Calculated properties

the O-site N dopant in low-density a-InGaZnO4 (5.53 g/cc) (charge -1, as a nitride ion, with N bonded to Ga at 1.87 Å, Ga at 1.95 Å, Zn at 2.00 Å, In at 2.11 Å) was studied in r2SCAN meta-GGA (remark: a learned potential made the glass), where its highest harmonic LVM wavenumber of the defect in a rigid host equals 775 cm-1 and its Bader effective charge of that N equals -1.59 e.